| formula | symmetry | theory | atomic volume [Å^3/atom] |
|---|---|---|---|
| Sc2Be3Zn | P63/mmc | r2SCAN meta-GGA | 14 |